With DFT (r2SCAN), we obtain for the (001) surface of BaCoS2 (space group P-1) (ending in BaCoS2 over BaCoS2, pattern: 2 of 2 that end so) a local magnetic moment of the topmost Co atoms of 2.29 μB.

Calculations on Sn_i in orthorhombic strontium stannate (space group #62) with r2SCAN with HSE06 band edges (remark: further charges may be stable) yield a 0–0 transition energy for hole capture starting from charge state +2 of 2.01 eV, a relaxation energy for hole capture in charge state +2 of 1.04 eV, a luminescence band maximum for radiative capture of a hole by the defect with charge +2 of 0.97 eV and an emission linewidth at room temperature for hole capture by the +2 charge state of 0.62 eV.

With r2SCAN with HSE06 band edges, we obtain for Si_Ga in GaCd2AgS4 (space group #121) a (+/0) defect level above the top of the valence band of 2.07 eV and a (+/0) defect level below the bottom of the conduction band of 0.03 eV.

Calculations on La_Ba in Y2Ba3O6 (space group #139) (on the 2a site, fractional coordinates 0, 0, 0) with r2SCAN with HSE06 band edges (remark: further charges may be stable) yield a number of unpaired spins in charge state +1 of 0.00 and a number of unpaired spins in charge state 0 of 1.

Calculations on the Y_Ca–La_Ca center in fluorite calcium fluoride with hybrid DFT (HSE06) (remark: the host may rearrange around La_Ca–Y_Ca(0); the host may rearrange around La_Ca(-1)) yield a pair binding energy for La_Ca^{-} + Y_Ca^{+} ⇌ (La_Ca–Y_Ca)^{0} (> 0 is attractive) of 0.97 eV.

With DD-RSH-CAM, we obtain for S_N in CdCON2H4Cl2 (space group #2) a (+/−) defect level above the top of the valence band of 4.69 eV and a (+/−) defect level below the bottom of the conduction band of 2.67 eV.

With hybrid DFT (HSE06), we obtain for the (01-15) surface of Ba2MgB6O12 (space group R-3) (ending in 2 O over O, from the bulk band edges) a VBM depth below vacuum of 7.68 eV.

Calculations on Mg on Si's site next to Si on C's site in 4H-SiC (space group P63mc) with hybrid DFT (HSE06) yield a pair binding energy for Mg_Si^{+} + Si_C^{+} + h⁺ ⇌ (Mg_Si–Si_C)^{3+} (> 0 is attractive) of 4.20 eV, a pair binding energy for Mg_Si^{0} + Si_C^{0} ⇌ (Mg_Si–Si_C)^{0} (> 0 is attractive) of 1.61 eV, a pair binding energy for Mg_Si^{-} + Si_C^{0} ⇌ (Mg_Si–Si_C)^{-} (> 0 is attractive) of 0.82 eV and a pair binding energy for Mg_Si^{2-} + Si_C^{0} ⇌ (Mg_Si–Si_C)^{2-} (> 0 is attractive) of -0.40 eV.